First-principles data

According to DFT-LDA, the (100) face of In (indium metal) in I4/mmm, tetragonal (slab thickness = 13.4 Å) has a near-Fermi-level density of states (DOS, window half-width ≈ 0.2 eV) of 0.540 states/eV per atom.

At the DFT (PBEsol) level, the (11-20) surface of TlBiSeTe in R3m (6.5 Å film) shows a surface formation energy of 0.48 J/m^2.

According to rSCAN, a P substitutional (P_Te) in trigonal tellurium in P3121, trigonal (5.56% P substitution) has a computed energy gap between occupied and unoccupied states of 0.000 eV.

At the PET-OMAD-S (machine-learned potential) level, Zn2MgTe3(100) surface in Imm2, orthorhombic (slab thickness = 8.7 Å) shows a surface formation energy of 0.31 J/m^2.

According to PET-OMat-S (machine-learned potential), Cu4Al3 in R-3m has an E_form of -0.01 eV atom⁻¹.

At the DFT (PBE) level, Al4BAs5 in R3m shows an a of 3.935 angstrom and a lattice parameter c of 48.57 angstrom.

At the DFT (PBEsol) level, a neutral Li-site vacancy (V_Li) in LiAlBr4 (lithium aluminum bromide) in Cmmm, orthorhombic (48-atom cell, chemical potentials of the pure elements) shows a defect formation enthalpy ΔHf of 3.57 eV.

According to DFT (PBE), FeAgAs(001) surface in P4/nmm, tetragonal (slab thickness = 18.0 Å) (remark: doubtful) has a near-Fermi-level density of states (DOS, window half-width ≈ 0.2 eV) of 0.472 states/eV per atom.

According to vdW-DF-cx, an In-on-Al substitution (In_Al) (site 1 of 4) in Al4GaP5 in Cm, monoclinic (1/12 substitution) (remark: doubtful: it includes the strain energy of another functional's geometry) has an energy of substitution of 0.95 eV.

At the DFT (PBEsol) level, wurtzite aluminium phosphide(11-20) surface in P63mc, hexagonal (slab thickness = 5.8 Å) shows a computed lowest direct band-gap energy E_dir of 1.486 eV. When bulk AlP (phase not stated) is measured, the smallest direct gap is 3.62 eV (77 K).

At the rVV10 level, a N-on-S substitution (N_S) (site 5 of 6) in SnNbS3Se in Cm, monoclinic (1/18 substitution) shows a near-Fermi-level density of states (DOS, window half-width ≈ 0.4 eV) of 0.245 states/eV per atom.

At the DFT (PBE) level, CuSnPF in P4/mmm, tetragonal shows a near-Fermi-level density of states (DOS, window half-width ≈ 0.4 eV) of 0.176 states/eV per atom.